Within PBEsol, Vac(Zn)^{0} (next to 2 V and 10 Zn) in intermetallic VZn7 (Fm-3m, cubic) (calculated in a cell of 32 atoms) (remark: doubtful: two programs disagree under PBEsol) is found to have a total spin moment ms of the cell of 0.390 μB and a highest spin moment of any atom of 0.865 μB. Within r2SCAN, the (10-10) surface of Ni6Cu3Sn2Sb (P-3m1) (3.6 Å film) is found to have a surface energy of 1.6 J m-2.